Calculated properties

When Ga$_{3}$Al$_{3}$Sb$_{2}$PAs$_{3}$ (Cm, #8) (+1.5% axial strain in the [100] direction) is calculated with PBEsol0, the theoretical smallest direct gap is 2.399 eV.